Computed values

OH-covered monoclinic HfO$_2$($\bar{1}$11) (2.3 terminal OH nm⁻², 2.3 bridging OH nm⁻²), band of the rock of CH3 bonded to S (2 modes per cell) at the reacting site after the step OH* + MeSO3H → O3SMe* + H2O, slab model with a cell area of 1.3 nm²; rev-vdW-DF2 (remark: not checked against measurements; the product may have lower forms); infrared intensity I$_⊥$ (per cell, field perpendicular to the surface plane): 16 km/mol
hydroxylated α-Al2O3(0001), with 15.3 bridging OH per nm², band of the Ru-C stretch of CH bonded to two C and Ru (mixed with the skeletal bend at CH bonded to two C and Ru; the higher in wavenumber of 2 such; one mode per cell) at the reacting site after the step Ru(chd)(CO)3 → Ru(chd)(CO)2* + CO (chd = 1,3-cyclohexadiene), 1.4 nm² cell; rev-vdW-DF2 (remark: not checked against measurements; the product may have lower forms; less sure, as it couples to atoms that were held); infrared intensity I$_⊥$ (per cell, field perpendicular to the surface plane): 0.3 km/mol
adsorbate-free Ge(100) with tilted dimers in a p(2×2) arrangement, band of the rock of CH3 bonded to N (the 2nd highest in wavenumber of 3 such; 4 modes per cell) at the reacting site after the step Hf(NMe2)4 → Hf(NMe2)3* + NMe2*, slab model with a cell area of 1.3 nm²; r²SCAN+rVV10 (remark: not checked against measurements; the product may have lower forms); infrared intensity I$_⊥$ (per cell, field perpendicular to the surface plane): 6.9 km/mol
(101) surface of α-cristobalite SiO$_2$ with 4.9 Q³ silanols/nm², band of the umbrella of CH3 bonded to N (mixed with the antisymmetric deformation of CH3 bonded to N; 6 modes per cell) at the reacting site after the step Hf-O-H* + Hf(NMe2)4 → Hf-O-Hf(NMe2)3* + HNMe2 (earlier: HfCl4 binds at O-H and loses Cl as HCl, then H2O replaces the grafted group's Cl with OH, releasing HCl (three times)), slab model with a cell area of 1.6 nm²; r²SCAN+rVV10 (remark: not checked against measurements; the product may have lower forms); infrared intensity I$_⊥$ (per cell, field perpendicular to the surface plane): 10 km/mol
(0001)-oriented β-Si$_3$N$_4$ with 6.0 NH$_2$ and 6.0 NH surface species per nm², band of the Si-N stretch of NH2 bonded to Si (mixed with the motion of the slab's own bonds; 6 modes per cell) at the reacting site before the step N-H* + HfBr4 → N-HfBr3* + HBr, slab model with a cell area of 1.5 nm²; GGA-PBEsol (remark: not checked against measurements); infrared intensity I$_⊥$ (per cell, field perpendicular to the surface plane): 83 km/mol
amorphous InGaZnO$_4$ surface model (OH coverage = 6.9 nm⁻²), band of the bend of OH bonded to Ga and In (the higher in wavenumber of 2 such; one mode per cell) at the reacting site after the step O-ZrCl3* + H2O → O-ZrCl2(OH)* + HCl (earlier: ZrCl4 binds at O-H and loses Cl as HCl), slab model with a cell area of 1.2 nm²; r²SCAN+rVV10 (remark: not checked against measurements; one small patch, and a learned potential made the glass; other bonds also changed, which the equation doesn't show; the product may have lower forms); infrared intensity I$_⊥$ (per cell, field perpendicular to the surface plane): 5.5 km/mol
hydrogen-terminated silicon (100)-(2×1) with one hydrogen atom at each end of every dimer, band of the bend of CH bonded to two C and Ru (the 5th highest in wavenumber of 5 such; one mode per cell) at the reacting site after the step Si-H* + Ru(EtCp)(dmpd) → Si-Ru(EtCp)* + Hdmpd (dmpd = 2,4-dimethylpentadienyl), slab model with a cell area of 1.2 nm²; GGA-PBEsol (remark: not checked against measurements; the product may have lower forms); infrared intensity I$_⊥$ (per cell, field perpendicular to the surface plane): 5.3 km/mol
clean Al(111) surface, band of the antisymmetric C-H stretch of CH3 bonded to Si (the higher in wavenumber of 2 such; 2 modes per cell) at the reacting site after the step SiMe3(NMe2) → SiMe3* + NMe2*, slab model with a cell area of 1.1 nm²; rev-vdW-DF2 (remark: not checked against measurements; the product may have lower forms); infrared intensity I$_⊥$ (per cell, field perpendicular to the surface plane): 0.5 km/mol